DFT results

Formula	Case	Method	Remark	Result
clean (0001) surface of cobalt	C atom (bonded to 3 H and C) of intact adsorbed BuNH2, at a coverage of 1.19/nm²	r²SCAN ΔSCF on r²SCAN+rVV10 geometries	not checked against measurements	initial-state part of the C 1s shift (relative to C bonded to 3 H and C in gaseous BuNH2, after adding the adsorbate-free surface's work function) 1.08 eV
hydroxyl-terminated hexagonal La2O3(0001) with a surface OH density of 10.0 nm⁻²	C atom (in C7H11HfN; bonded to 3 H and N; one of 2 alike) of the adsorbed product of the step O-H* + O-Hf(C5H5)(NMe2)2* → (O)2Hf(C5H5)(NMe2)* + HNMe2 (earlier: HfCp(NMe2)3 binds at O-H and loses NMe2 as HNMe2), at a coverage of 0.83/nm²	r²SCAN ΔSCF on r²SCAN+rVV10 geometries	not checked against measurements; one of several forms of this termination; the surface is metastable, as it has a lower form; the product may have lower forms	initial-state C 1s binding-energy shift vs. C bound to 3 H and N in gas-phase CpHf(NMe2)3 -0.13 eV